First-principles data

[r2SCAN+rVV10] O6Pd2SeTe [Pm], (012) facet (remark: may be polar): γ_surf = 0.80 J/m²
[r2SCAN+rVV10] TlGaTe2 [I4/mcm], (110) surface, another cut (remark: may be polar): γ_surf = 0.59 J/m²
[DFT-r2SCAN] Ba2SrBi6Ta6O27 [Immm], (011) surface: γ_surf = 1.02 J/m²
[r2SCAN+rVV10] CuGaP4Si2 [I-42m], (102) facet: γ_surf = 1.11 J/m²
[DFT-r2SCAN] Al3Hf2Mn [R-3m], (11-20) facet: γ_surf = 1.95 J/m²
[DFT-PBEsol] Ge2La3 [R-3], (11-26) facet: γ_surf = 0.92 J/m²
[DFT-r2SCAN] As4Ba4Sr [Cmce], (100) facet: γ_surf = 0.57 J/m²
[r2SCAN+rVV10] Au2S4SnZn [I-4], (103) facet (remark: perhaps lowered by a distortion): γ_surf = 0.41 J/m²